First-principles data

Formula  System  Theory  Remark  Result
amorphous HfO$_{2}$ surface with an OH density of 6.7 nm⁻² and chemisorbed O-MoH(C$_{5}$H$_{5}$)$_{2}$* formed when MoCp2H2 reacts at O-H* and releases H$_{2}$  H2 adsorbed, 1.19 nm² cell  r²SCAN+rVV10  one patch of a glass that a learned potential made; the reference surface relaxed to a lower form  Δμ per cell on adsorption (positive for positive end outward) -0.03 e Å; ΔE$_{ZPE}$ of adsorption 0.07 eV; entropy change upon adsorption within the harmonic approximation, T = 250 °C, p = 1 bar -83 J/(mol K)
TiN(111), with a full layer of O in the places of the next N, and H on one O in three  (benzene)(1,3-cyclohexadiene)ruthenium adsorbed, 0.93 nm² cell  r²SCAN+rVV10  -  Δμ per cell on adsorption (positive for positive end outward) -0.01 e Å; ΔΦ$_{ads}$ 0.02 eV; ΔE$_{ZPE}$ of adsorption 0.03 eV; entropy change upon adsorption within the harmonic approximation, T = 250 °C, p = 1 bar -183 J/(mol K)